Within hybrid DFT (HSE06), B5As4P [#119] is found to have a computed band gap of 1.60 eV.